{"formula": "Ti/Ir/W(110) surface (one Ti layer) with adsorbed oxygen", "xc": "HSE06 (our DFT code)", "O adsorption energy at 1/4 ML [eV]": -5.99, "change in work function at 1/4 ML [eV]": -0.03}
{"formula": "oxygen on Al_ML/Pt(111)", "xc": "PET-MAD (a learned potential)", "O adsorption energy at 1/4 ML [eV]": -5.45, "O adsorption energy from 1/4 to 1/2 ML [eV]": -6.09, "O adsorption energy from 1/2 to 1 ML [eV]": -6.62, "upright O vibration at 1/4 ML [cm⁻¹]": 466}
{"formula": "O* on Ti(0001)", "xc": "r2SCAN (our DFT code, free layers: 2, layers: 4)", "O adsorption energy at 1/4 ML [eV]": -6.38, "upright O vibration at 1/4 ML [cm⁻¹]": 475}
{"formula": "O/Mo(110) at +3.6% strain", "xc": "PET-MAD (a learned potential)", "O adsorption energy at 1/4 ML [eV]": -5.07, "O adsorption energy from 1/4 to 1/2 ML [eV]": -4.91, "O adsorption energy from 1/2 to 1 ML [eV]": -4.32, "upright O vibration at 1/4 ML [cm⁻¹]": 447}
{"formula": "O on Th/Zr/Th(111) (ε = +2%)", "xc": "PET-MAD (a learned potential)", "O adsorption energy at 1/4 ML [eV]": -6.77, "O adsorption energy from 1/4 to 1/2 ML [eV]": -6.75, "O adsorption energy from 1/2 to 1 ML [eV]": -6.44, "upright O vibration at 1/4 ML [cm⁻¹]": 378}
{"formula": "oxygen on Pt(111) at -3% strain", "xc": "HSE06 (VASP)", "O adsorption energy at 1/4 ML [eV]": -0.665, "O adsorption energy from 1/4 to 1/2 ML [eV]": 0.0367, "O adsorption energy from 1/2 to 1 ML [eV]": 1.47, "change in work function at 1/4 ML [eV]": 0.19}
{"formula": "oxygen adlayer on a Pt(ML)/Pt/Pd(111) stack subjected to +2.2% strain", "xc": "PET-MAD (a learned potential)", "O adsorption energy at 1/4 ML [eV]": -2.20, "O adsorption energy from 1/4 to 1/2 ML [eV]": -1.57, "O adsorption energy from 1/2 to 1 ML [eV]": -0.467, "upright O vibration at 1/4 ML [cm⁻¹]": 440}
{"formula": "oxygen on a monolayer of Mo on W on Mo(110) at +6% strain", "xc": "r2SCAN (VASP, free layers: 2, layers: 4, spin orbit: False)", "O adsorption energy at 1/4 ML [eV]": -4.50, "O adsorption energy from 1/4 to 1/2 ML [eV]": -4.24, "O adsorption energy from 1/2 to 1 ML [eV]": -3.72, "upright O vibration at 1/4 ML [cm⁻¹]": 450}
{"formula": "O on Cu/Ir/Cu(111) (ε = +10%)", "xc": "the mean of r2SCAN and BEEF-vdW", "O adsorption energy at 1/4 ML [eV]": -2.08, "O adsorption energy from 1/4 to 1/2 ML [eV]": -1.01, "O adsorption energy from 1/2 to 1 ML [eV]": 0.325, "change in work function at 1/4 ML [eV]": 0.93, "upright O vibration at 1/4 ML [cm⁻¹]": 445, "energy of swapping the top two layers under oxygen [eV/atom]": 0.054}
{"formula": "oxygen on Al_ML/Cd(0001)", "xc": "BEEF-vdW (VASP, free layers: 2, k points: 12, layers: 4)", "O adsorption energy at 1/4 ML [eV]": -4.15, "upright O vibration at 1/4 ML [cm⁻¹]": 311}
{"formula": "O/Lu(0001) at +3% strain", "xc": "the mean of r2SCAN and BEEF-vdW", "O adsorption energy at 1/4 ML [eV]": -6.49, "O adsorption energy from 1/4 to 1/2 ML [eV]": -6.35, "O adsorption energy from 1/2 to 1 ML [eV]": -6.23, "change in work function at 1/4 ML [eV]": 0.05, "energy of swapping the top two layers under oxygen [eV/atom]": 0.00}
{"formula": "oxygen on Cs(110)", "xc": "PET-MAD (a learned potential)", "O adsorption energy at 1/4 ML [eV]": -4.23, "O adsorption energy from 1/4 to 1/2 ML [eV]": -3.35, "O adsorption energy from 1/2 to 1 ML [eV]": -2.52, "upright O vibration at 1/4 ML [cm⁻¹]": 235}